Relaxed structures from a DFT study of an N vacancy near the interface of pseudomorphic Al0.5Ga0.5N on GaN(0001)

They can include metastable forms and reference structures, such as a clean host or a free molecule. Learned potentials proposed many of the starting structures, and made any amorphous part.

A periodic cell (Al40Ga120N159, charge -3), relaxed in r2SCAN:
319
Lattice="12.7344 0 0 0 11.0283 0 0 0 25.6158" pbc="T T T"
N 1.568 4.553 0.642
N 12.686 7.351 0.641
N 3.166 1.822 0.678
N 6.348 1.836 0.729
N 9.532 1.827 0.675
N 12.724 1.813 0.719
N 4.753 4.599 0.73
N 7.932 4.585 0.678
N 11.124 4.582 0.712
N 3.149 7.335 0.707
N 6.327 7.339 0.687
N 9.52 7.345 0.716
N 1.586 10.089 0.727
N 4.747 10.089 0.687
N 7.941 10.104 0.725
N 11.123 10.097 0.672
Ga 11.12 0.902 1.342
Ga 3.16 3.661 1.342
Ga 9.523 3.665 1.341
Ga 12.719 3.656 1.342
Ga 1.534 6.399 1.274
Ga 7.921 6.423 1.346
Ga 11.118 6.425 1.341
Ga 12.715 9.175 1.339
Ga 1.587 0.898 1.367
Ga 4.751 0.9 1.351
Ga 7.944 0.918 1.359
Ga 6.343 3.679 1.37
Ga 4.73 6.439 1.392
Ga 3.169 9.153 1.39
Ga 6.342 9.178 1.351
Ga 9.539 9.184 1.355
N 1.458 6.351 3.168
N 1.593 0.884 3.317
N 4.76 0.902 3.297
N 7.942 0.924 3.306
N 11.124 0.899 3.292
N 12.698 3.628 3.284
N 3.17 3.665 3.291
N 6.331 3.69 3.318
N 9.521 3.667 3.29
N 7.916 6.43 3.293
N 11.089 6.416 3.283
N 4.699 6.459 3.343
N 3.176 9.12 3.339
N 6.358 9.187 3.297
N 9.54 9.185 3.301
N 12.729 9.179 3.288
Ga 3.178 1.832 3.949
Ga 6.344 1.845 3.948
Ga 9.541 1.832 3.941
Ga 12.727 1.801 3.942
Ga 1.552 4.559 3.904
Ga 7.935 4.596 3.946
Ga 11.122 4.578 3.927
Ga 9.515 7.343 3.938
Ga 12.689 7.33 3.904
Ga 7.948 10.11 3.942
Ga 11.142 10.093 3.942
Ga 4.737 4.632 3.98
Ga 6.324 7.353 3.957
Ga 1.613 10.061 3.977
Ga 4.758 10.087 3.956
Ga 2.985 7.243 4.068
N 0.029 1.793 5.894
N 9.567 1.843 5.892
N 3.201 1.858 5.899
N 6.37 1.901 5.901
N 1.569 4.551 5.853
N 7.961 4.61 5.896
N 11.143 4.579 5.88
N 4.74 4.743 5.934
N 12.701 7.349 5.854
N 6.433 7.39 5.893
N 9.563 7.355 5.89
N 1.712 10.013 5.931
N 8 10.142 5.893
N 11.18 10.103 5.892
N 4.846 10.167 5.893
Ga 1.693 6.479 6.255
Ga 1.643 0.864 6.529
Ga 4.793 0.949 6.536
Ga 11.158 0.909 6.529
Ga 7.961 0.952 6.529
Ga 0.005 3.652 6.517
Ga 3.188 3.718 6.52
Ga 9.549 3.68 6.527
Ga 6.333 3.757 6.535
Ga 7.974 6.445 6.535
Ga 11.154 6.422 6.518
Ga 0.055 9.171 6.517
Ga 6.413 9.221 6.531
Ga 9.581 9.195 6.525
Ga 4.718 6.717 6.614
Ga 3.408 9.014 6.606
N 1.657 6.467 8.348
N 1.61 0.927 8.488
N 4.796 0.939 8.496
N 7.975 0.934 8.49
N 11.16 0.926 8.486
N 0.017 3.686 8.476
N 3.203 3.688 8.48
N 6.382 3.693 8.495
N 9.564 3.685 8.485
N 7.988 6.446 8.495
N 11.17 6.437 8.478
N 0.025 9.199 8.477
N 6.396 9.208 8.497
N 9.574 9.199 8.487
N 4.824 6.439 8.579
N 3.212 9.229 8.573
Ga 0.02 1.849 9.111
Ga 9.57 1.848 9.117
Ga 3.198 1.855 9.114
Ga 6.383 1.857 9.121
Ga 1.616 4.642 9.057
Ga 4.79 4.606 9.129
Ga 7.975 4.609 9.121
Ga 11.16 4.601 9.111
Ga 0.059 7.348 9.058
Ga 3.208 7.366 9.121
Ga 6.405 7.372 9.146
Ga 9.582 7.36 9.117
Ga 1.61 10.121 9.125
Ga 4.809 10.135 9.143
Ga 7.984 10.122 9.122
Ga 11.171 10.113 9.112
N 1.607 4.616 11.042
N 0.027 7.357 11.043
N 0.011 1.847 11.078
N 3.197 1.849 11.08
N 6.38 1.848 11.089
N 9.568 1.848 11.079
N 4.785 4.596 11.099
N 7.975 4.606 11.084
N 11.152 4.601 11.077
N 3.191 7.358 11.097
N 6.395 7.37 11.106
N 9.568 7.359 11.083
N 1.597 10.12 11.095
N 4.802 10.126 11.103
N 7.976 10.119 11.089
N 11.161 10.117 11.076
Ga 1.604 0.93 11.705
Ga 4.786 0.934 11.722
Ga 7.975 0.93 11.707
Ga 11.157 0.925 11.711
Ga 0.021 3.691 11.686
Ga 3.185 3.688 11.706
Ga 6.381 3.686 11.711
Ga 9.564 3.684 11.714
Ga 1.603 6.439 11.71
Ga 4.791 6.442 11.7
Ga 7.979 6.44 11.723
Ga 11.17 6.444 11.688
Ga 0.013 9.187 11.704
Ga 3.198 9.201 11.7
Ga 6.386 9.203 11.73
Ga 9.571 9.199 11.704
N 1.633 0.944 13.668
N 4.753 0.91 13.699
N 8.001 0.944 13.67
N 11.121 0.905 13.69
N 0.044 3.701 13.655
N 3.157 3.665 13.689
N 6.41 3.701 13.673
N 9.53 3.663 13.692
N 1.568 6.419 13.691
N 7.941 6.42 13.699
N 4.819 6.458 13.669
N 11.188 6.458 13.657
N 3.226 9.215 13.668
N 6.348 9.18 13.704
N 9.594 9.214 13.667
N 12.712 9.173 13.687
Ga 0.011 1.847 14.269
Al 3.19 1.846 14.263
Ga 6.379 1.845 14.277
Al 9.561 1.843 14.263
Al 1.599 4.601 14.262
Ga 4.784 4.602 14.271
Al 7.969 4.599 14.266
Ga 11.156 4.602 14.267
Al 0.009 7.356 14.262
Ga 3.194 7.358 14.269
Al 6.377 7.357 14.265
Ga 9.567 7.357 14.272
Ga 1.602 10.114 14.269
Al 4.783 10.116 14.265
Ga 7.973 10.117 14.278
Al 11.153 10.113 14.26
N 3.153 1.822 16.164
N 9.52 1.821 16.164
N 0.032 1.859 16.238
N 6.401 1.857 16.244
N 1.56 4.578 16.163
N 4.808 4.614 16.241
N 7.929 4.577 16.166
N 11.176 4.615 16.238
N 6.337 7.335 16.166
N 12.703 7.335 16.163
N 3.216 7.371 16.24
N 9.585 7.372 16.241
N 1.624 10.129 16.239
N 4.745 10.093 16.166
N 7.993 10.129 16.245
N 11.112 10.092 16.162
Al 1.598 0.923 16.794
Ga 4.769 0.917 16.801
Al 7.966 0.923 16.799
Ga 11.137 0.916 16.798
Al 0.006 3.68 16.795
Ga 3.178 3.674 16.8
Al 6.373 3.68 16.797
Ga 9.546 3.673 16.799
Ga 1.586 6.43 16.799
Al 4.782 6.437 16.795
Ga 7.954 6.43 16.8
Al 11.149 6.437 16.796
Al 3.19 9.194 16.795
Ga 6.362 9.188 16.801
Al 9.558 9.194 16.797
Ga 12.729 9.187 16.798
N 1.625 0.938 18.691
N 7.991 0.938 18.695
N 0.032 3.694 18.692
N 6.4 3.695 18.694
N 4.808 6.452 18.692
N 11.175 6.452 18.692
N 3.217 9.209 18.692
N 9.583 9.209 18.693
N 4.74 0.899 18.766
N 11.107 0.899 18.764
N 3.148 3.655 18.765
N 9.514 3.655 18.765
N 1.556 6.412 18.764
N 7.923 6.413 18.765
N 6.332 9.17 18.766
N 12.699 9.17 18.764
Ga 0.005 1.839 19.327
Al 3.176 1.833 19.329
Ga 6.371 1.841 19.332
Al 9.542 1.833 19.33
Al 1.584 4.59 19.328
Ga 4.78 4.598 19.328
Al 7.95 4.591 19.33
Ga 11.146 4.597 19.327
Al 6.358 7.348 19.33
Al 12.726 7.348 19.328
Ga 3.188 7.355 19.328
Ga 9.553 7.355 19.329
Ga 1.597 10.112 19.327
Al 4.768 10.105 19.33
Ga 7.963 10.112 19.331
Al 11.134 10.105 19.328
N 3.14 1.81 21.22
N 9.505 1.812 21.221
N 1.547 4.567 21.219
N 7.912 4.57 21.222
N 6.321 7.328 21.221
N 12.687 7.327 21.218
N 4.731 10.083 21.221
N 11.096 10.084 21.219
N 0.023 1.848 21.288
N 6.389 1.852 21.294
N 4.799 4.609 21.29
N 11.163 4.607 21.288
N 3.206 7.366 21.289
N 9.569 7.366 21.29
N 1.616 10.123 21.288
N 7.98 10.123 21.294
Al 1.588 0.915 21.863
Ga 4.757 0.907 21.867
Al 7.953 0.917 21.866
Ga 11.123 0.908 21.862
Ga 3.168 3.663 21.859
Al 6.36 3.674 21.866
Ga 9.529 3.666 21.862
Al 12.727 3.67 21.856
Ga 1.572 6.422 21.857
Al 4.77 6.43 21.862
Ga 7.936 6.423 21.865
Al 11.133 6.429 21.856
Al 3.179 9.188 21.862
Ga 6.347 9.179 21.868
Al 9.544 9.188 21.863
Ga 12.716 9.183 21.857
N 0.017 3.681 23.743
N 11.155 6.444 23.743
N 1.617 0.928 23.753
N 4.728 0.887 23.823
N 7.979 0.933 23.756
N 11.092 0.891 23.816
N 3.141 3.643 23.811
N 9.497 3.648 23.817
N 6.385 3.691 23.757
N 1.538 6.402 23.809
N 4.795 6.446 23.75
N 7.902 6.406 23.82
N 3.207 9.203 23.75
N 6.316 9.161 23.823
N 9.572 9.204 23.753
N 12.687 9.168 23.809
Al 3.167 1.825 24.403
Ga 6.356 1.836 24.4
Al 9.532 1.828 24.4
Ga 12.728 1.827 24.392
Al 1.573 4.573 24.38
Ga 4.764 4.596 24.401
Al 7.936 4.586 24.403
Ga 11.132 4.588 24.386
Ga 3.172 7.347 24.387
Al 6.34 7.341 24.41
Ga 9.535 7.348 24.391
Al 12.706 7.346 24.378
Ga 1.588 10.1 24.399
Al 4.754 10.095 24.411
Ga 7.948 10.105 24.397
Al 11.125 10.099 24.398

A periodic cell (Al40Ga120N159, charge -2, net moment 1 μB), relaxed in r2SCAN:
319
Lattice="12.7344 0 0 0 11.0283 0 0 0 25.6158" pbc="T T T"
N 4.796 10.145 0.644
N 3.181 1.863 0.667
N 6.373 1.869 0.719
N 9.548 1.856 0.68
N 12.729 1.868 0.719
N 1.592 4.628 0.686
N 4.773 4.633 0.736
N 7.957 4.618 0.685
N 11.141 4.62 0.731
N 0.004 7.366 0.684
N 3.183 7.39 0.709
N 6.354 7.365 0.687
N 9.551 7.368 0.736
N 1.57 10.146 0.689
N 7.961 10.127 0.724
N 11.137 10.125 0.678
Ga 1.593 0.95 1.342
Ga 4.772 0.944 1.33
Ga 11.137 0.933 1.343
Ga 3.177 3.697 1.347
Ga 9.544 3.693 1.349
Ga 3.188 9.25 1.288
Ga 6.359 9.203 1.341
Ga 12.729 9.203 1.341
Ga 7.962 0.94 1.356
Ga 0.007 3.707 1.359
Ga 6.368 3.708 1.36
Ga 1.606 6.468 1.376
Ga 4.754 6.477 1.393
Ga 7.943 6.452 1.361
Ga 11.155 6.459 1.373
Ga 9.555 9.21 1.361
N 3.186 9.34 3.181
N 7.958 0.932 3.304
N 11.141 0.929 3.297
N 1.581 0.969 3.285
N 4.785 0.968 3.276
N 0.003 3.709 3.303
N 3.181 3.696 3.292
N 6.364 3.711 3.304
N 9.547 3.69 3.303
N 1.638 6.481 3.332
N 4.72 6.488 3.347
N 7.94 6.455 3.318
N 11.157 6.457 3.326
N -0.001 9.197 3.291
N 6.364 9.197 3.291
N 9.552 9.202 3.307
Ga 9.551 1.847 3.944
Ga 3.184 1.86 3.932
Ga 6.369 1.868 3.939
Ga 12.729 1.866 3.939
Ga 11.144 4.612 3.946
Ga 7.952 10.113 3.94
Ga 11.148 10.113 3.943
Ga 1.583 10.155 3.903
Ga 4.785 10.157 3.905
Ga 1.604 4.63 3.952
Ga 4.759 4.631 3.952
Ga 7.955 4.614 3.95
Ga 0.042 7.36 3.981
Ga 6.324 7.361 3.983
Ga 9.548 7.361 3.953
Ga 3.174 7.572 4.065
N 3.184 1.81 5.883
N 6.38 1.827 5.892
N 9.551 1.823 5.898
N 12.72 1.822 5.892
N 1.58 4.518 5.89
N 4.785 4.523 5.891
N 7.96 4.588 5.902
N 11.141 4.586 5.9
N 0.122 7.3 5.934
N 6.246 7.301 5.936
N 9.55 7.327 5.907
N 1.569 10.132 5.856
N 4.804 10.135 5.855
N 7.953 10.076 5.894
N 11.148 10.076 5.896
Ga 3.19 9.071 6.254
Ga 1.59 0.906 6.52
Ga 4.778 0.908 6.519
Ga 7.956 0.892 6.524
Ga 11.144 0.891 6.524
Ga 3.184 3.636 6.526
Ga 6.373 3.66 6.534
Ga 9.55 3.669 6.532
Ga 12.726 3.656 6.533
Ga 7.907 6.426 6.533
Ga 11.194 6.425 6.533
Ga 0.032 9.153 6.517
Ga 6.336 9.153 6.518
Ga 9.55 9.167 6.53
Ga 1.855 6.336 6.601
Ga 4.513 6.343 6.613
N 3.183 9.117 8.358
N 1.593 0.89 8.481
N 4.773 0.89 8.479
N 7.96 0.894 8.486
N 11.14 0.895 8.484
N 3.183 3.644 8.494
N 6.37 3.645 8.497
N 12.73 3.645 8.497
N 9.55 3.656 8.49
N 7.96 6.412 8.491
N 11.141 6.412 8.492
N 6.369 9.164 8.48
N 9.55 9.169 8.491
N 12.733 9.165 8.479
N 1.571 6.391 8.567
N 4.796 6.389 8.58
Ga 0 1.806 9.116
Ga 3.184 1.808 9.113
Ga 6.364 1.805 9.116
Ga 9.551 1.817 9.113
Ga 1.59 4.557 9.139
Ga 4.776 4.554 9.145
Ga 7.957 4.575 9.119
Ga 11.143 4.574 9.121
Ga 3.182 7.32 9.118
Ga 6.371 7.329 9.124
Ga 9.55 7.329 9.113
Ga 12.733 7.329 9.121
Ga 1.618 10.058 9.061
Ga 4.748 10.059 9.058
Ga 7.952 10.084 9.113
Ga 11.149 10.085 9.11
N 1.596 10.081 11.05
N 4.767 10.084 11.043
N 3.184 1.815 11.076
N 6.363 1.813 11.082
N 9.552 1.822 11.076
N 12.73 1.813 11.082
N 1.593 4.566 11.099
N 4.771 4.561 11.108
N 7.959 4.578 11.082
N 11.139 4.575 11.087
N 3.179 7.335 11.094
N 6.375 7.338 11.091
N 9.547 7.331 11.082
N 12.729 7.338 11.089
N 7.954 10.09 11.08
N 11.144 10.092 11.074
Ga 1.593 0.889 11.689
Ga 4.77 0.887 11.699
Ga 7.96 0.9 11.701
Ga 11.138 0.898 11.711
Ga 3.179 3.646 11.726
Ga 6.37 3.652 11.71
Ga 9.547 3.657 11.714
Ga 12.732 3.653 11.709
Ga 1.587 6.413 11.708
Ga 4.777 6.415 11.697
Ga 7.957 6.416 11.718
Ga 11.142 6.418 11.706
Ga 0.003 9.174 11.703
Ga 3.184 9.172 11.698
Ga 6.357 9.175 11.704
Ga 9.551 9.172 11.699
N 1.623 0.922 13.655
N 4.743 0.885 13.68
N 7.991 0.925 13.662
N 11.109 0.888 13.686
N 3.151 3.641 13.698
N 9.518 3.645 13.689
N 0.029 3.68 13.668
N 6.401 3.679 13.669
N 1.559 6.402 13.688
N 4.807 6.438 13.664
N 7.928 6.402 13.692
N 11.172 6.439 13.667
N 3.215 9.198 13.661
N 6.332 9.163 13.684
N 9.582 9.196 13.661
N 12.704 9.163 13.683
Ga 0.002 1.824 14.271
Al 3.183 1.821 14.259
Ga 6.367 1.824 14.271
Al 9.55 1.826 14.261
Al 1.59 4.583 14.261
Ga 4.777 4.584 14.272
Al 7.959 4.583 14.264
Ga 11.142 4.584 14.275
Al 0 7.342 14.258
Ga 3.184 7.341 14.267
Al 6.365 7.342 14.257
Ga 9.551 7.342 14.274
Ga 1.593 10.098 14.271
Al 4.774 10.098 14.261
Ga 7.959 10.098 14.269
Al 11.143 10.097 14.258
N 0.029 1.849 16.236
N 3.149 1.811 16.159
N 6.395 1.849 16.237
N 9.516 1.813 16.161
N 1.556 4.57 16.161
N 4.804 4.607 16.238
N 7.925 4.57 16.163
N 11.17 4.607 16.239
N 6.333 7.328 16.159
N 12.7 7.328 16.159
N 3.212 7.365 16.235
N 9.579 7.365 16.238
N 1.62 10.121 16.237
N 4.741 10.085 16.16
N 7.988 10.121 16.235
N 11.108 10.084 16.159
Al 1.595 0.916 16.796
Ga 4.766 0.909 16.8
Al 7.962 0.917 16.796
Ga 11.133 0.909 16.799
Al 0.003 3.674 16.796
Ga 3.174 3.666 16.797
Al 6.37 3.674 16.796
Ga 9.542 3.667 16.802
Ga 1.583 6.424 16.797
Al 4.778 6.431 16.794
Ga 7.95 6.424 16.8
Al 11.146 6.432 16.796
Al 3.187 9.188 16.795
Ga 6.359 9.181 16.799
Al 9.554 9.188 16.796
Ga 12.725 9.181 16.799
N 1.625 0.942 18.691
N 7.994 0.941 18.691
N 0.034 3.699 18.691
N 6.402 3.699 18.692
N 4.81 6.456 18.69
N 11.176 6.455 18.692
N 3.218 9.213 18.691
N 9.585 9.212 18.691
N 4.742 0.903 18.762
N 11.108 0.902 18.762
N 3.15 3.66 18.76
N 9.517 3.659 18.764
N 1.558 6.417 18.761
N 7.926 6.416 18.762
N 6.334 9.173 18.761
N 12.7 9.173 18.761
Ga 0.005 1.846 19.33
Al 3.178 1.84 19.328
Ga 6.375 1.846 19.33
Al 9.545 1.838 19.331
Al 1.586 4.595 19.328
Ga 4.782 4.602 19.329
Al 7.953 4.596 19.332
Ga 11.149 4.602 19.332
Ga 3.19 7.359 19.328
Al 6.362 7.352 19.328
Ga 9.557 7.359 19.332
Al 12.728 7.352 19.328
Ga 1.598 10.116 19.329
Al 4.77 10.109 19.328
Ga 7.966 10.116 19.33
Al 11.136 10.109 19.329
N 3.146 1.83 21.217
N 9.514 1.827 21.222
N 1.554 4.583 21.219
N 7.922 4.584 21.223
N 6.331 7.339 21.218
N 12.696 7.338 21.218
N 4.74 10.098 21.219
N 11.104 10.097 21.22
N 0.028 1.868 21.29
N 6.399 1.868 21.291
N 4.806 4.623 21.29
N 11.172 4.623 21.294
N 3.214 7.38 21.289
N 9.581 7.379 21.293
N 1.62 10.138 21.289
N 7.99 10.137 21.291
Al 1.594 0.935 21.858
Ga 4.766 0.927 21.857
Al 7.963 0.932 21.865
Ga 11.132 0.923 21.864
Al 0.003 3.691 21.867
Ga 3.173 3.684 21.865
Al 6.37 3.691 21.867
Ga 9.54 3.681 21.867
Ga 1.58 6.438 21.862
Al 4.779 6.446 21.863
Ga 7.948 6.438 21.868
Al 11.145 6.446 21.868
Al 3.187 9.204 21.859
Ga 6.359 9.192 21.86
Al 9.554 9.201 21.866
Ga 12.721 9.192 21.86
N 1.625 0.964 23.745
N 3.219 9.231 23.748
N 4.741 0.922 23.808
N 11.106 0.913 23.819
N 7.995 0.955 23.755
N 0.036 3.717 23.758
N 3.148 3.679 23.82
N 6.401 3.718 23.759
N 9.514 3.672 23.823
N 1.555 6.431 23.815
N 7.922 6.429 23.824
N 4.811 6.471 23.752
N 11.177 6.47 23.76
N 6.336 9.181 23.812
N 9.585 9.223 23.758
N 12.693 9.181 23.812
Ga 0.003 1.861 24.392
Al 3.179 1.857 24.393
Ga 6.373 1.861 24.392
Al 9.546 1.851 24.404
Al 1.588 4.616 24.408
Ga 4.779 4.622 24.404
Al 7.954 4.611 24.408
Ga 11.146 4.616 24.401
Ga 3.188 7.372 24.388
Al 6.359 7.364 24.408
Ga 9.555 7.369 24.404
Al 12.732 7.364 24.406
Ga 1.587 10.135 24.372
Al 4.779 10.13 24.38
Ga 7.963 10.126 24.395
Al 11.137 10.121 24.401

A periodic cell (Al40Ga120N159, charge -1), relaxed in r2SCAN:
319
Lattice="12.7344 0 0 0 11.0283 0 0 0 25.6158" pbc="T T T"
N 1.569 4.552 0.65
N 12.687 7.35 0.648
N 3.166 1.821 0.686
N 6.348 1.834 0.736
N 9.532 1.827 0.683
N 12.724 1.812 0.726
N 4.754 4.597 0.736
N 7.932 4.584 0.686
N 11.124 4.581 0.718
N 3.15 7.333 0.714
N 6.328 7.339 0.694
N 9.521 7.344 0.723
N 1.588 10.088 0.736
N 4.746 10.088 0.697
N 7.942 10.104 0.731
N 11.123 10.096 0.68
Ga 11.12 0.901 1.345
Ga 3.161 3.661 1.344
Ga 9.523 3.664 1.343
Ga 12.719 3.655 1.344
Ga 1.535 6.398 1.278
Ga 7.922 6.422 1.347
Ga 11.119 6.424 1.342
Ga 12.716 9.175 1.341
Ga 1.587 0.897 1.369
Ga 4.751 0.899 1.353
Ga 7.945 0.917 1.361
Ga 6.343 3.678 1.371
Ga 4.731 6.437 1.391
Ga 3.169 9.15 1.395
Ga 6.343 9.177 1.353
Ga 9.539 9.183 1.357
N 1.459 6.352 3.178
N 1.593 0.883 3.324
N 4.76 0.901 3.304
N 7.942 0.923 3.312
N 11.123 0.899 3.299
N 12.697 3.628 3.291
N 3.17 3.664 3.297
N 6.331 3.688 3.324
N 9.521 3.666 3.297
N 7.917 6.428 3.298
N 11.09 6.415 3.288
N 4.701 6.457 3.349
N 6.358 9.188 3.302
N 9.54 9.184 3.307
N 12.728 9.179 3.295
N 3.176 9.111 3.354
Ga 3.178 1.831 3.949
Ga 6.344 1.844 3.948
Ga 9.541 1.831 3.942
Ga 12.727 1.8 3.942
Ga 1.552 4.557 3.906
Ga 7.935 4.596 3.946
Ga 11.122 4.577 3.927
Ga 9.516 7.343 3.939
Ga 12.687 7.331 3.904
Ga 7.948 10.109 3.942
Ga 11.141 10.092 3.942
Ga 4.737 4.63 3.979
Ga 6.326 7.353 3.955
Ga 1.611 10.06 3.978
Ga 4.759 10.086 3.959
Ga 2.99 7.232 4.062
N 0.027 1.793 5.898
N 9.567 1.843 5.897
N 3.201 1.859 5.903
N 6.372 1.903 5.904
N 1.566 4.548 5.858
N 7.962 4.611 5.9
N 11.142 4.579 5.884
N 4.74 4.744 5.936
N 6.436 7.392 5.894
N 9.565 7.356 5.894
N 12.701 7.35 5.857
N 1.711 10.015 5.935
N 8 10.143 5.898
N 11.18 10.103 5.896
N 4.849 10.173 5.897
Ga 1.687 6.476 6.25
Ga 1.642 0.866 6.528
Ga 11.158 0.908 6.528
Ga 4.795 0.953 6.535
Ga 7.962 0.953 6.528
Ga 0.004 3.651 6.516
Ga 3.187 3.718 6.519
Ga 9.549 3.68 6.526
Ga 6.334 3.758 6.534
Ga 7.976 6.447 6.533
Ga 11.155 6.423 6.517
Ga 0.055 9.172 6.516
Ga 6.412 9.222 6.53
Ga 9.58 9.194 6.524
Ga 4.723 6.721 6.603
Ga 3.409 9.024 6.608
N 1.655 6.467 8.352
N 1.609 0.929 8.488
N 4.796 0.941 8.496
N 7.974 0.935 8.49
N 11.158 0.927 8.487
N 0.015 3.686 8.477
N 3.202 3.688 8.48
N 6.382 3.695 8.494
N 9.563 3.686 8.485
N 7.986 6.448 8.494
N 11.169 6.438 8.478
N 0.024 9.201 8.478
N 6.395 9.209 8.497
N 9.573 9.2 8.486
N 4.818 6.442 8.568
N 3.211 9.23 8.573
Ga 0.02 1.85 9.108
Ga 9.569 1.849 9.114
Ga 3.198 1.855 9.112
Ga 6.383 1.859 9.118
Ga 1.616 4.641 9.054
Ga 4.789 4.609 9.123
Ga 7.974 4.611 9.118
Ga 11.159 4.602 9.108
Ga 0.058 7.35 9.054
Ga 3.207 7.369 9.118
Ga 6.402 7.372 9.139
Ga 9.581 7.361 9.114
Ga 1.61 10.123 9.123
Ga 4.808 10.136 9.141
Ga 7.983 10.123 9.119
Ga 11.17 10.113 9.109
N 1.606 4.616 11.038
N 0.027 7.356 11.038
N 0.012 1.847 11.074
N 3.197 1.85 11.075
N 6.382 1.849 11.084
N 9.569 1.848 11.075
N 4.786 4.597 11.093
N 7.976 4.606 11.079
N 11.153 4.601 11.072
N 3.191 7.358 11.091
N 6.395 7.369 11.098
N 9.569 7.36 11.079
N 1.597 10.121 11.091
N 4.803 10.127 11.099
N 7.977 10.12 11.084
N 11.162 10.117 11.071
Ga 1.605 0.93 11.702
Ga 4.787 0.935 11.719
Ga 7.975 0.931 11.704
Ga 11.157 0.925 11.708
Ga 0.021 3.691 11.683
Ga 3.186 3.689 11.702
Ga 6.381 3.687 11.707
Ga 9.564 3.684 11.711
Ga 1.603 6.44 11.707
Ga 4.791 6.443 11.697
Ga 7.979 6.441 11.719
Ga 11.17 6.444 11.685
Ga 0.014 9.188 11.701
Ga 3.199 9.202 11.696
Ga 6.387 9.203 11.727
Ga 9.57 9.2 11.701
N 0.042 3.702 13.647
N 11.187 6.458 13.649
N 1.631 0.945 13.661
N 4.753 0.912 13.69
N 8 0.944 13.662
N 11.121 0.906 13.68
N 3.156 3.666 13.679
N 6.409 3.701 13.665
N 9.53 3.663 13.683
N 1.568 6.42 13.681
N 7.941 6.42 13.689
N 4.817 6.458 13.66
N 3.225 9.216 13.66
N 6.348 9.181 13.695
N 9.592 9.214 13.659
N 12.711 9.173 13.678
Ga 0.009 1.847 14.267
Al 3.19 1.847 14.26
Ga 6.377 1.846 14.276
Al 9.561 1.843 14.26
Al 1.599 4.601 14.258
Ga 4.782 4.602 14.268
Al 7.969 4.6 14.263
Ga 11.155 4.603 14.264
Al 0.009 7.356 14.259
Ga 3.193 7.359 14.267
Al 6.377 7.357 14.262
Ga 9.565 7.358 14.27
Ga 1.601 10.114 14.266
Al 4.783 10.117 14.261
Ga 7.972 10.117 14.276
Al 11.153 10.113 14.257
N 3.153 1.822 16.158
N 9.521 1.821 16.158
N 0.032 1.859 16.23
N 6.401 1.857 16.237
N 1.561 4.578 16.157
N 4.807 4.614 16.233
N 7.93 4.578 16.16
N 11.176 4.615 16.229
N 6.338 7.335 16.16
N 12.704 7.335 16.157
N 3.216 7.371 16.232
N 9.585 7.372 16.232
N 1.624 10.129 16.231
N 4.745 10.093 16.16
N 7.994 10.13 16.237
N 11.114 10.092 16.156
Al 1.598 0.923 16.793
Ga 4.77 0.917 16.801
Al 7.966 0.924 16.799
Ga 11.138 0.916 16.799
Al 0.006 3.681 16.795
Ga 3.178 3.674 16.8
Al 6.373 3.681 16.797
Ga 9.546 3.674 16.8
Ga 1.587 6.431 16.799
Al 4.782 6.437 16.795
Ga 7.954 6.431 16.801
Al 11.15 6.437 16.795
Al 3.19 9.194 16.794
Ga 6.362 9.188 16.801
Al 9.559 9.194 16.796
Ga 12.729 9.188 16.799
N 1.624 0.938 18.688
N 7.991 0.938 18.693
N 0.032 3.694 18.689
N 6.399 3.695 18.692
N 4.807 6.452 18.69
N 11.174 6.452 18.69
N 3.216 9.209 18.689
N 9.582 9.209 18.691
N 4.741 0.899 18.762
N 11.107 0.899 18.76
N 3.148 3.655 18.761
N 9.515 3.656 18.761
N 1.556 6.412 18.76
N 7.923 6.413 18.761
N 6.332 9.17 18.762
N 12.699 9.17 18.76
Ga 0.004 1.839 19.33
Al 3.176 1.832 19.331
Ga 6.371 1.841 19.334
Al 9.542 1.833 19.332
Al 1.584 4.59 19.33
Ga 4.78 4.598 19.331
Al 7.95 4.591 19.332
Ga 11.146 4.597 19.33
Al 6.359 7.348 19.331
Al 12.726 7.348 19.329
Ga 3.188 7.355 19.33
Ga 9.553 7.355 19.331
Ga 1.597 10.112 19.329
Al 4.768 10.105 19.332
Ga 7.962 10.112 19.334
Al 11.134 10.105 19.33
N 3.14 1.81 21.222
N 9.505 1.812 21.223
N 1.547 4.567 21.22
N 7.913 4.57 21.223
N 6.321 7.327 21.222
N 12.688 7.327 21.22
N 4.732 10.083 21.223
N 11.097 10.084 21.221
N 0.023 1.848 21.29
N 6.389 1.851 21.296
N 4.798 4.609 21.291
N 11.163 4.606 21.289
N 3.206 7.365 21.29
N 9.57 7.366 21.291
N 1.616 10.122 21.289
N 7.98 10.123 21.295
Al 1.588 0.914 21.867
Ga 4.758 0.906 21.871
Al 7.953 0.917 21.869
Ga 11.124 0.908 21.866
Ga 3.168 3.663 21.863
Al 6.361 3.674 21.869
Ga 9.53 3.665 21.866
Al 12.727 3.67 21.86
Ga 1.572 6.421 21.86
Al 4.77 6.43 21.865
Ga 7.937 6.423 21.868
Al 11.133 6.429 21.86
Al 3.179 9.187 21.865
Ga 6.347 9.179 21.871
Al 9.545 9.188 21.866
Ga 12.717 9.183 21.861
N 0.017 3.681 23.749
N 11.155 6.443 23.748
N 1.617 0.927 23.759
N 4.728 0.887 23.828
N 7.979 0.933 23.762
N 11.093 0.89 23.821
N 3.141 3.643 23.816
N 9.498 3.648 23.821
N 6.385 3.69 23.762
N 1.538 6.401 23.814
N 4.795 6.445 23.756
N 7.903 6.405 23.825
N 3.207 9.202 23.756
N 6.316 9.161 23.829
N 9.571 9.204 23.758
N 12.687 9.168 23.814
Al 3.167 1.825 24.407
Ga 6.356 1.835 24.403
Al 9.533 1.828 24.404
Ga 12.728 1.826 24.395
Al 1.573 4.572 24.383
Ga 4.764 4.595 24.403
Al 7.937 4.585 24.407
Ga 11.132 4.587 24.388
Ga 3.172 7.346 24.39
Al 6.341 7.34 24.413
Ga 9.535 7.347 24.393
Al 12.706 7.345 24.382
Ga 1.588 10.099 24.402
Al 4.753 10.094 24.415
Ga 7.948 10.105 24.399
Al 11.125 10.098 24.401
